{"formula": "NaCaLaSb₂", "sg": "P2₁/m", "xc": "r²SCAN", "density ρ [g cm⁻³]": 4.33, "atomisation energy per atom [eV/atom]": 3.56}
{"formula": "AgSbO3", "sg": "Fd-3m", "xc": "r²SCAN", "density ρ [g cm⁻³]": 6.78, "ΔE vs. competing phases [meV atom⁻¹]": -54, "atomisation energy per atom [eV/atom]": 3.94}
{"formula": "Cs2HgI4", "sg": "P21/m", "xc": "r²SCAN", "density ρ [g cm⁻³]": 4.58, "ΔE vs. competing phases [meV atom⁻¹]": -7, "atomisation energy per atom [eV/atom]": 2.19}
{"formula": "Li₂Ba₂MnO₄F₃", "sg": "P-42₁m", "xc": "r²SCAN", "density ρ [g cm⁻³]": 4.28, "ΔE vs. competing phases [meV atom⁻¹]": 34, "atomisation energy per atom [eV/atom]": 4.97}
{"formula": "NaTiO2F", "sg": "Pna21", "xc": "r²SCAN", "density ρ [g cm⁻³]": 3.63, "atomisation energy per atom [eV/atom]": 5.60}
{"formula": "KAlSeS", "sg": "I2₁2₁2₁", "xc": "PBE", "density ρ [g cm⁻³]": 2.64, "ΔE vs. competing phases [meV atom⁻¹]": 19, "atomisation energy per atom [eV/atom]": 3.69}
{"formula": "cubic CsSrCl₃", "sg": "Pm-3m", "xc": "r²SCAN", "density ρ [g cm⁻³]": 2.98, "ΔE vs. competing phases [meV atom⁻¹]": 14, "atomisation energy per atom [eV/atom]": 3.89}
{"formula": "YPS", "sg": "P2₁/m", "case": "non-spin-polarized", "xc": "r²SCAN", "density ρ [g cm⁻³]": 4.27, "atomisation energy per atom [eV/atom]": 5.27, "DOS at EF [per eV per atom]": 0.009}
{"formula": "LaAgAu", "sg": "Imm2", "xc": "r²SCAN", "density ρ [g cm⁻³]": 10.15, "ΔE vs. competing phases [meV atom⁻¹]": 18, "atomisation energy per atom [eV/atom]": 4.03, "DOS at EF [per eV per atom]": 0.75}
{"formula": "(NS₂Cl₄)₂(SO₄)", "sg": "P1", "xc": "r2SCAN+D4", "density ρ [g cm⁻³]": 2.16}
{"formula": "Zr4CdZn2", "sg": "Cmmm", "xc": "r²SCAN", "density ρ [g cm⁻³]": 7.30, "ΔE vs. competing phases [meV atom⁻¹]": 39, "atomisation energy per atom [eV/atom]": 4.02, "DOS at EF [per eV per atom]": 1.00}
{"formula": "LuNiAs", "sg": "P6₃/mmc", "case": "non-spin-polarized", "xc": "r²SCAN", "density ρ [g cm⁻³]": 9.96, "atomisation energy per atom [eV/atom]": 5.03, "DOS at EF [per eV per atom]": 0.38}
{"formula": "Rb₂FeF₆", "sg": "I4/mmm", "xc": "r2SCAN+U", "density ρ [g cm⁻³]": 3.69, "ΔE vs. competing phases [meV atom⁻¹]": -27}
{"formula": "K2Ti2O5", "sg": "C2/m", "xc": "r²SCAN", "density ρ [g cm⁻³]": 3.01, "ΔE vs. competing phases [meV atom⁻¹]": 0, "atomisation energy per atom [eV/atom]": 5.72}
{"formula": "Cs2AgF6", "sg": "Cmcm", "xc": "r²SCAN", "density ρ [g cm⁻³]": 4.70, "ΔE vs. competing phases [meV atom⁻¹]": 14, "atomisation energy per atom [eV/atom]": 3.07}
{"formula": "TiCl₂F", "sg": "Immm", "xc": "r2SCAN+U", "density ρ [g cm⁻³]": 2.67, "ΔE vs. competing phases [meV atom⁻¹]": -39}
{"formula": "K₈Cu₃O₈", "sg": "P-1", "xc": "r²SCAN", "density ρ [g cm⁻³]": 3.43, "ΔE vs. competing phases [meV atom⁻¹]": 47, "atomisation energy per atom [eV/atom]": 3.33}
{"formula": "Sr₂Ga₃Si", "sg": "P-6m2", "xc": "r²SCAN", "density ρ [g cm⁻³]": 4.61, "atomisation energy per atom [eV/atom]": 3.37, "DOS at EF [per eV per atom]": 0.36}
{"formula": "NiSe", "sg": "P4/nmm", "xc": "r2SCAN+rVV10", "density ρ [g cm⁻³]": 6.43, "atomisation energy per atom [eV/atom]": 4.07, "DOS at EF [per eV per atom]": 0.571, "expt.": "NiSe (phase not stated): cohesive energy = 728 kJ/mol (heats of formation); NiSe (γ, millerite type, R3m): density = 7.114 g/cm³ (powder, X-ray)"}
{"formula": "BaGdMo₂N₅", "sg": "P4/mmm", "xc": "r²SCAN", "density ρ [g cm⁻³]": 7.66, "atomisation energy per atom [eV/atom]": 5.55, "DOS at EF [per eV per atom]": 0.33}
{"formula": "Bi2O3", "sg": "Pnma", "xc": "r2SCAN+rVV10", "density ρ [g cm⁻³]": 9.35, "atomisation energy per atom [eV/atom]": 3.96, "expt.": "Bi2O3 (monoclinic, P21/c): density = 9200 kg/m³, cohesive energy = 3.573 eV per atom (0 K)"}
{"formula": "TlBiTe₂", "sg": "R-3m", "xc": "PBE", "density ρ [g cm⁻³]": 7.64, "ΔE vs. competing phases [meV atom⁻¹]": -43, "atomisation energy per atom [eV/atom]": 2.65, "expt.": "density = 8.06 g/cm³ (rhombohedral, experimental density)"}
{"formula": "Ti2Ta3C4F", "sg": "P-3m1", "xc": "r2SCAN+rVV10", "density ρ [g cm⁻³]": 10.38, "ΔE vs. competing phases [meV atom⁻¹]": 10, "atomisation energy per atom [eV/atom]": 7.90, "DOS at EF [per eV per atom]": 0.27}
{"formula": "Cs₃PSe₃", "sg": "P2₁3", "xc": "r2SCAN+rVV10", "density ρ [g cm⁻³]": 3.91, "ΔE vs. competing phases [meV atom⁻¹]": 47, "atomisation energy per atom [eV/atom]": 3.07}
{"formula": "Cs₂Nb₃Tc₃Se₆", "sg": "P-6", "xc": "r2SCAN+rVV10", "density ρ [g cm⁻³]": 6.07, "atomisation energy per atom [eV/atom]": 5.11}
{"formula": "Y₂IrCd", "sg": "Fm-3m", "xc": "PBE", "density ρ [g cm⁻³]": 8.83, "ΔE vs. competing phases [meV atom⁻¹]": 70, "atomisation energy per atom [eV/atom]": 4.66, "DOS at EF [per eV per atom]": 0.59}
{"formula": "LiAlO2", "sg": "Fd-3m", "xc": "r²SCAN", "density ρ [g cm⁻³]": 3.46, "atomisation energy per atom [eV/atom]": 5.67, "expt.": "LiAlO2 (phase not stated): density = 2.554 g/cm³"}
{"formula": "TiGeSb", "sg": "Pnma", "xc": "r²SCAN", "density ρ [g cm⁻³]": 7.06, "ΔE vs. competing phases [meV atom⁻¹]": 43, "atomisation energy per atom [eV/atom]": 4.10, "DOS at EF [per eV per atom]": 0.52}
{"formula": "Co₇Zn", "sg": "Fm-3m", "xc": "r²SCAN", "density ρ [g cm⁻³]": 8.90, "ΔE vs. competing phases [meV atom⁻¹]": 64, "atomisation energy per atom [eV/atom]": 4.27, "DOS at EF [per eV per atom]": 0.90}
{"formula": "Ti₂FeCu₃Al₂", "sg": "Pn-3m", "xc": "r²SCAN", "density ρ [g cm⁻³]": 6.20, "ΔE vs. competing phases [meV atom⁻¹]": -1, "atomisation energy per atom [eV/atom]": 4.44, "DOS at EF [per eV per atom]": 0.31}
{"formula": "CrGe", "sg": "Pnma", "xc": "r²SCAN", "density ρ [g cm⁻³]": 6.82, "ΔE vs. competing phases [meV atom⁻¹]": 79, "atomisation energy per atom [eV/atom]": 3.61, "DOS at EF [per eV per atom]": 0.57}
{"formula": "ilmenite-type TiSnO₃", "sg": "R-3", "xc": "r²SCAN", "density ρ [g cm⁻³]": 4.43, "ΔE vs. competing phases [meV atom⁻¹]": 11, "atomisation energy per atom [eV/atom]": 5.84}